Relaxed structures from a DFT study of interstitial O near the interface of SiO2 on Si(111)

They can include metastable forms and reference structures, such as a clean host or a free molecule. Learned potentials proposed many of the starting structures, and made any amorphous part.

A periodic cell (H12O171Si364, charge -1, net moment 1 μB), relaxed in HSE06:
547
Lattice="11.5491 13.3358 0 -11.5491 13.3358 0 -0.2515 0.7446 30.4363" pbc="T T T"
Si -2.015 3.602 0.555
Si 7.591 13.529 0.644
Si -2.015 16.949 0.558
Si -0.129 0.266 0.7
Si 1.949 3.435 0.75
Si 0.02 6.883 0.748
Si 3.751 6.918 0.745
Si -5.955 10.324 0.691
Si -1.969 10.254 0.682
Si 1.843 10.268 0.739
Si 5.585 10.317 0.666
Si -3.948 13.533 0.656
Si -0.109 13.606 0.706
Si 0.019 20.23 0.73
Si 3.745 20.262 0.735
Si -1.983 23.577 0.666
Si 1.839 23.607 0.736
Si -7.781 13.713 0.811
Si 3.765 13.723 0.798
Si 1.943 16.787 0.763
Si -5.88 16.928 0.837
Si 5.666 16.928 0.84
Si -3.94 6.84 0.856
Si -3.93 20.19 0.875
Si -0.097 2.493 1.444
Si -3.966 9.159 1.35
Si 7.573 9.167 1.363
Si -3.906 15.793 1.404
Si -0.1 15.834 1.448
Si 7.639 15.788 1.4
Si 1.894 5.704 1.492
Si -1.947 5.787 1.486
Si -7.806 9.146 1.525
Si -0.065 9.126 1.497
Si 3.745 9.141 1.525
Si -9.714 12.513 1.451
Si -5.88 12.513 1.513
Si -2.013 12.468 1.482
Si 1.844 12.511 1.457
Si 5.659 12.507 1.494
Si 9.523 12.457 1.47
Si -1.939 19.131 1.494
Si 1.888 19.055 1.49
Si -0.071 22.466 1.489
Si -5.888 19.147 1.593
Si 5.651 19.149 1.588
Si -7.732 15.83 1.766
Si 3.811 15.833 1.768
Si -0.084 2.488 3.82
Si -1.97 5.794 3.841
Si -0.077 9.136 3.845
Si -3.938 9.155 3.753
Si 7.608 9.158 3.759
Si -9.711 12.494 3.82
Si -2.006 12.478 3.835
Si 1.843 12.493 3.825
Si 9.536 12.474 3.826
Si -3.906 15.804 3.791
Si -0.083 15.825 3.824
Si 7.64 15.802 3.787
Si -1.964 19.132 3.845
Si -0.08 22.474 3.839
Si 1.869 5.768 3.853
Si -7.781 9.148 3.868
Si 3.77 9.147 3.868
Si -5.862 12.492 3.864
Si 5.682 12.489 3.85
Si 1.866 19.11 3.852
Si -5.868 19.153 3.92
Si 5.677 19.156 3.917
Si -7.762 15.82 4.053
Si 3.785 15.821 4.054
Si -3.914 4.693 4.599
Si -0.062 4.69 4.649
Si -2.019 8.036 4.594
Si 1.848 8.01 4.614
Si -5.84 8.058 4.634
Si 5.709 8.055 4.637
Si -7.792 11.38 4.635
Si -3.931 11.36 4.606
Si -0.077 11.369 4.614
Si 3.759 11.378 4.638
Si 7.613 11.362 4.606
Si -1.997 14.702 4.618
Si 9.551 14.699 4.609
Si -3.909 18.03 4.604
Si -2.02 21.374 4.594
Si 1.844 21.35 4.614
Si -0.081 24.705 4.608
Si 3.777 4.717 4.734
Si -9.728 14.697 4.663
Si -5.806 14.699 4.675
Si 1.82 14.697 4.667
Si 5.739 14.695 4.67
Si -0.061 18.027 4.653
Si 3.773 18.056 4.731
Si -3.913 4.708 6.958
Si -0.065 4.703 6.996
Si -2.008 8.04 6.966
Si 1.853 8.028 6.966
Si -5.839 8.057 6.989
Si 5.711 8.055 6.99
Si -7.782 11.38 6.993
Si -3.92 11.364 6.968
Si -0.079 11.373 6.97
Si 3.768 11.379 6.996
Si 7.626 11.365 6.966
Si -9.718 14.698 7.017
Si -5.819 14.7 7.016
Si -1.998 14.707 6.978
Si 1.829 14.698 7.02
Si 5.724 14.698 7.012
Si 9.55 14.706 6.969
Si -3.909 18.044 6.962
Si -0.065 18.039 6.999
Si -2.007 21.378 6.965
Si 1.85 21.365 6.966
Si -0.081 24.71 6.965
Si 3.781 4.716 7.057
Si 3.777 18.052 7.054
Si -1.997 3.596 7.749
Si 1.836 23.588 7.748
Si -0.093 0.249 7.784
Si 1.85 3.591 7.791
Si -3.924 6.929 7.77
Si -0.073 6.935 7.757
Si 3.783 6.946 7.78
Si -5.847 10.276 7.775
Si -1.996 10.261 7.767
Si 1.838 10.251 7.752
Si 5.703 10.274 7.774
Si -7.766 13.604 7.781
Si -3.905 13.579 7.777
Si -0.094 13.583 7.792
Si 3.778 13.602 7.786
Si 7.642 13.58 7.769
Si -5.821 16.934 7.766
Si -1.996 16.933 7.759
Si 1.847 16.927 7.793
Si 5.724 16.932 7.761
Si -3.922 20.266 7.773
Si -0.075 20.271 7.758
Si 3.781 20.283 7.777
Si -1.998 23.598 7.762
Si -1.994 3.608 10.096
Si 1.858 3.601 10.134
Si -3.923 6.938 10.136
Si -0.058 6.941 10.116
Si 3.786 6.94 10.123
Si 1.833 10.249 10.105
Si -5.842 10.279 10.131
Si -1.992 10.271 10.132
Si 5.707 10.277 10.129
Si -7.762 13.611 10.143
Si -3.912 13.585 10.127
Si -0.096 13.587 10.147
Si 3.777 13.608 10.15
Si 7.633 13.586 10.116
Si 11.455 13.59 10.138
Si -5.811 16.939 10.108
Si -1.995 16.945 10.108
Si 1.85 16.936 10.135
Si 5.732 16.938 10.103
Si -3.921 20.276 10.138
Si -0.061 20.276 10.117
Si 3.782 20.276 10.121
Si -1.992 23.609 10.127
Si 1.832 23.586 10.1
Si -0.082 2.492 10.879
Si -1.98 5.835 10.881
Si 1.869 5.825 10.912
Si -0.084 9.148 10.944
Si -7.779 9.165 10.875
Si -3.912 9.17 10.917
Si 3.772 9.164 10.88
Si -9.699 12.472 10.865
Si -5.836 12.495 10.937
Si 1.841 12.466 10.884
Si 5.71 12.493 10.927
Si -3.897 15.809 10.894
Si -0.087 15.825 10.891
Si 7.651 15.81 10.879
Si -7.739 15.859 10.889
Si 3.802 15.858 10.885
Si 5.695 19.149 10.909
Si -5.849 19.15 10.912
Si -1.982 19.172 10.894
Si 1.865 19.16 10.912
Si -3.911 22.508 10.917
Si -0.085 22.484 10.94
Si -2.016 12.482 10.967
Si 9.531 12.487 10.951
Si -0.072 2.502 13.217
Si -1.961 5.843 13.226
Si 3.769 9.165 13.217
Si -9.699 12.465 13.202
Si 1.832 12.454 13.228
Si -3.882 15.812 13.242
Si -0.081 15.832 13.232
Si 7.667 15.81 13.223
Si -7.72 15.892 13.235
Si 3.816 15.892 13.228
Si -1.964 19.185 13.242
Si 3.765 22.502 13.212
Si 1.885 5.829 13.271
Si -0.096 9.142 13.32
Si -3.907 9.177 13.278
Si -5.836 12.504 13.303
Si -2.039 12.495 13.341
Si 5.708 12.502 13.289
Si 9.508 12.502 13.32
Si -5.853 19.144 13.27
Si 5.689 19.141 13.268
Si 1.877 19.162 13.272
Si -3.904 22.521 13.277
Si -0.097 22.481 13.315
Si -9.652 14.724 13.828
Si 1.889 14.718 13.838
Si -3.879 4.708 13.924
Si -5.852 8.055 13.942
Si 5.706 8.058 13.945
Si -3.88 18.046 13.947
Si -0.045 4.717 14.018
Si 1.872 8.049 14.047
Si -7.773 11.372 14.015
Si 3.772 11.372 14.017
Si -5.823 14.756 14.038
Si 5.719 14.756 14.003
Si -0.051 18.05 14.028
Si 1.87 21.383 14.042
Si -0.096 24.733 14.019
Si -2.031 8.022 14.13
Si -0.112 11.379 14.075
Si -1.973 14.733 14.122
Si 9.585 14.74 14.097
Si -2.033 21.369 14.143
Si -3.954 11.366 14.186
Si 7.593 11.378 14.179
Si -7.769 18.078 14.182
Si 3.771 18.076 14.183
Si -9.604 14.71 16.109
Si 1.93 14.697 16.119
Si 7.698 18.011 16.236
Si -5.857 8.056 16.257
Si 5.706 8.06 16.258
Si 5.714 14.773 16.339
Si -3.852 18.023 16.262
Si -0.008 4.733 16.364
Si 1.885 8.056 16.397
Si -7.802 11.363 16.36
Si -0.168 11.371 16.435
Si 3.747 11.362 16.36
Si -5.822 14.779 16.386
Si -0.02 18.065 16.375
Si 1.879 21.389 16.392
Si -0.136 24.747 16.358
Si -2.065 7.957 16.525
Si -1.942 14.761 16.514
Si 9.62 14.772 16.483
Si -2.069 21.326 16.544
Si -3.999 11.347 16.604
Si 7.551 11.372 16.596
Si -7.765 18.094 16.625
Si 3.77 18.087 16.63
Si -7.741 13.604 17.02
Si 3.807 13.602 17.015
Si -11.462 13.659 17.046
Si 1.833 3.475 17.142
Si -4.097 6.805 17.144
Si 1.782 10.29 17.103
Si 0.072 13.636 17.059
Si 7.619 13.693 17.14
Si 5.805 16.999 17.142
Si 1.774 23.63 17.071
Si -1.921 3.703 17.225
Si -0.026 6.945 17.173
Si -3.932 13.656 17.184
Si 1.815 16.799 17.157
Si -5.738 17.015 17.19
Si -1.933 17.035 17.246
Si -4.091 20.154 17.181
Si -0.038 20.285 17.166
Si -2.01 23.586 17.237
Si 3.861 7.076 17.292
Si -5.987 10.171 17.266
Si -2.06 10.175 17.307
Si 5.568 10.175 17.264
Si 3.85 20.409 17.302
H -7.813 13.63 18.498
H 3.763 13.642 18.493
O -10.992 13.828 18.626
O 0.551 13.801 18.634
O 1.551 3.014 18.716
O -4.641 6.483 18.691
O 1.688 10.31 18.733
O 7.441 13.995 18.75
O 1.523 16.333 18.729
O 6.155 17.228 18.746
O -4.625 19.829 18.723
O 1.646 23.655 18.698
O -4.11 13.858 18.808
O -5.412 17.265 18.792
O -1.805 3.938 18.861
O 4.139 7.462 18.886
O -6.302 9.868 18.877
O 5.233 9.871 18.86
O -2.023 9.952 18.95
O -1.832 17.267 18.879
O 4.125 20.81 18.902
O -1.822 23.544 18.875
Si 0.198 6.836 19.508
Si -10.325 14.99 19.539
Si 1.204 14.968 19.549
Si 0.186 20.166 19.495
Si 6.571 18.523 19.636
Si -4.987 18.556 19.701
Si 4.583 8.727 19.847
Si -7.017 8.756 19.848
H 1.232 5.843 19.872
H 1.239 19.189 19.85
O -1.269 6.292 20.038
O 8.026 11.83 20.025
O -1.264 19.612 20.04
O 0.651 8.291 20.11
O -3.558 11.682 20.117
Si 8.058 13.429 20.115
O 0.624 21.628 20.095
Si 1.606 22.923 20.129
Si -2.01 4.846 20.2
Si 1.664 9.568 20.162
Si -3.513 13.29 20.182
O 2.554 14.429 20.25
Si -2.018 18.175 20.225
O 9.575 13.925 20.286
O -8.986 14.442 20.251
Si -2.606 23.857 20.253
O -3.603 4.939 20.441
Si -2.643 10.38 20.38
O -2.003 13.805 20.364
O 3.189 9.198 20.531
O -3.604 18.283 20.49
O 3.139 22.576 20.509
O -3.598 22.678 20.641
O 0.18 1.934 20.731
O 0.146 15.224 20.732
O 5.322 18.713 20.658
O -6.214 18.758 20.728
O 5.618 8.447 21.059
O -6.024 8.508 21.125
O -3.562 9.243 21.058
O 1.143 10.655 21.228
O 1.074 24.008 21.184
O -1.47 10.695 21.418
O -4.346 13.81 21.424
O 7.25 13.978 21.363
Si 10.66 14.273 21.419
O -1.548 24.088 21.436
O -1.408 4.176 21.518
Si -0.902 14.232 21.459
O -6.784 14.69 21.542
O 4.767 14.688 21.549
O -1.386 17.485 21.516
Si -8.376 14.788 21.7
Si 3.174 14.774 21.694
Si 6.923 9.064 21.871
O -0.184 26.25 21.916
Si -4.84 9.155 22.05
Si -0.104 11.276 22.025
O -0.164 12.888 21.958
Si -0.154 24.638 22.005
O 2.723 16.267 22.14
O -8.816 16.278 22.156
Si 5.194 18.812 22.27
Si -6.376 18.923 22.35
Si -5.521 14.218 22.413
Si 6.038 14.157 22.379
O 6.433 10.441 22.598
O -5.238 10.614 22.616
O 10.034 15.139 22.64
O 1.391 20.085 22.584
O -4.918 6.072 22.68
O 3.826 6.429 22.724
O 1.264 6.724 22.656
O -1.518 15.126 22.665
O 2.639 13.743 22.828
O -8.919 13.756 22.833
O -5.046 19.629 22.802
O 3.942 19.729 22.762
Si -1.101 3.365 22.865
Si -1.116 16.698 22.889
H 0.567 20.411 22.947
O 5.156 17.383 23.024
O -3.809 21.58 22.97
H 0.49 7.107 23.067
O 5.663 12.8 23.108
O -6.402 17.47 23.069
O 0.436 3.444 23.238
O -5.958 12.97 23.312
O 0.432 16.76 23.257
O -4.454 8.381 23.44
O -4.985 15.352 23.394
Si 1.996 3.37 23.54
O 6.505 15.216 23.493
Si 1.992 16.689 23.53
O 0.013 24.174 23.528
Si 2.495 6.302 23.631
O 0.005 10.804 23.552
Si 2.552 19.628 23.616
Si 6.101 11.423 23.818
Si -5.508 11.555 23.896
Si -4.537 6.872 24.011
O -1.847 4.026 24.119
O 2.451 4.773 24.123
O -1.848 17.393 24.12
O 2.475 18.098 24.092
Si -4.508 20.468 24.12
Si -5.556 16.647 24.161
Si 5.968 16.567 24.153
Si -9.299 14.01 24.395
Si 2.281 13.998 24.395
O -3.149 6.3 24.642
O 4.83 11.015 24.722
O -10.814 13.563 24.666
O 0.765 13.561 24.678
O -9.231 15.593 24.663
O 2.352 15.585 24.652
O -3.145 19.669 24.672
O -6.732 11.033 24.802
O 7.336 11.734 24.838
O 7.226 17.339 24.781
O 6.643 8.531 24.926
O 2.303 10.848 24.915
O -4.216 11.724 24.871
H -1.679 13.075 24.898
H 9.843 13.069 24.881
O -4.282 17.304 24.856
Si 0.71 23.891 24.944
O 2.294 24.183 24.945
O 2.334 7.119 25.024
Si 0.727 10.554 24.964
O 2.359 20.447 25.009
Si -2.92 4.733 25.061
Si -2.923 18.132 25.066
O -5.756 19.656 25.105
O 5.792 19.938 25.062
O 0.574 9.005 25.334
O -8.259 13.218 25.34
O 3.336 13.202 25.317
O 0.578 22.33 25.276
O -6.553 16.216 25.361
O 4.97 16.256 25.38
Si 3.577 11.61 25.527
Si -8.013 11.639 25.576
Si -0.422 13.035 25.642
Si -0.453 26.362 25.628
O 0.023 11.522 26.05
O 0.001 24.85 26.032
Si 1.462 7.908 26.117
Si 1.457 21.248 26.084
Si 7.524 11.938 26.428
Si -4.001 11.947 26.461
O -2.477 4.616 26.613
O -2.434 17.977 26.615
Si -5.826 19.471 26.677
Si 5.735 19.604 26.65
O 7.495 13.507 26.836
O -2.61 11.244 26.903
O 8.931 11.285 26.901
O -3.972 13.504 26.862
Si -6.48 16.518 26.943
Si 5.085 16.608 26.947
O 0.327 7.106 26.979
O -0.563 13.935 26.963
O 10.953 13.925 26.952
O 0.338 20.454 26.966
O 3.776 11.38 27.121
O 5.824 18.048 27.062
O -4.521 7.054 27.168
O 2.475 8.532 27.211
O -7.792 11.433 27.17
O -5.751 17.931 27.191
O 2.464 21.903 27.175
O 4.358 6.705 27.331
O -5.188 11.246 27.275
O 6.361 11.225 27.257
O 4.361 20.123 27.284
O -4.538 20.234 27.251
O -7.948 16.575 27.595
O 3.643 16.684 27.644
O -5.693 15.322 27.686
O 5.909 15.451 27.699
O -0.631 3.113 27.796
O -0.921 9.348 27.83
O 8.472 15.714 27.804
O -3.132 15.768 27.826
O -0.652 16.448 27.823
O -0.932 22.69 27.796
Si -2.142 3.674 27.887
Si 7.284 14.656 27.943
O 1.566 15.132 27.929
Si -2.156 17.038 27.887
Si 3.776 8.015 28.028
O -6.673 9.219 28.026
O 4.893 9.172 28.029
Si -6.541 10.824 28.001
Si 5.015 10.773 27.973
Si -4.262 14.654 27.959
O -10.009 15.054 27.971
Si 3.748 21.409 28.02
Si -0.057 1.619 28.052
O -2.093 7.031 28.107
Si -0.65 7.76 28.094
Si -2.235 10.251 28.115
Si -0.029 14.978 28.054
O -2.082 20.365 28.115
Si -0.655 21.106 28.076
Si -2.267 23.573 28.075
O -3.498 22.534 28.223
Si -3.584 7.616 28.316
O -3.476 9.224 28.309
Si -3.592 20.923 28.297
Si -8.879 15.927 28.717
Si 2.681 15.982 28.719
O -2.332 4.394 29.332
O -2.328 17.751 29.343
O 7.285 14.064 29.446
O -0.506 1.056 29.498
O 3.378 7.671 29.549
O -2.072 11.101 29.475
O -6.492 11.334 29.523
O 5.048 11.304 29.497
O -4.237 14.056 29.461
O -0.433 14.386 29.502
O 0.007 20.944 29.538
O 3.372 21.021 29.531
O -2.11 24.392 29.461
O 1.98 3.781 29.599
O -0.004 7.579 29.555
O 3.492 14.915 29.641
O 1.976 17.154 29.608
O -4.276 7.192 29.695
H 1.605 10.981 29.685
O -8.052 14.883 29.651
O -4.239 20.57 29.721
H 1.608 24.317 29.681
H -6.293 17.688 29.795
H 5.252 17.691 29.797
